Calculated properties

Compound; Case; Method; Remark; E_TS relative to neutral DB + NH3(g) [eV]; Energy change from the isolated neutral dangling bond and gaseous NH3 to the final state [eV]
Ge dangling bond bonded to two Si atoms and one Ge atom near the interface between SiO2 and fully relaxed Si0.5Ge0.5(001); 0.5 Å into the Si0.5Ge0.5 from interface 2, total charge 0, reaction: Ge• + NH3 → Ge-NH2 + H; DFT-HSE06; "one path at one site in one model; the bonds that change differ from those named; the released atom ends up bonded, not free; not checked against measurements"; 1.19; 0.75
a Ga dangling bond (backed by three As) near the interface of HfO2 on GaAs(110); 1.0 Å into the GaAs from interface 2, the lower (110) face of GaAs against HfO2, total charge 0, reaction: Ga• + NH3 → Ga-NH2 + H; RPBE; "one path at one site in one model; the released atom ends up bonded, not free; not checked against measurements"; 1.96; 1.20